Calculated properties

fluorite CoSi2 Σ11 (113)[1-10] symmetric tilt boundary with Ta replacing Si, 2.13 at/nm² of solute; DFT-r2SCAN; shortest Ta–Co interatomic distance: 2.37 angstrom; shortest Ta–Si interatomic distance: 2.63 angstrom; change in grain boundary normal expansion with respect to the clean boundary: 0.08 angstrom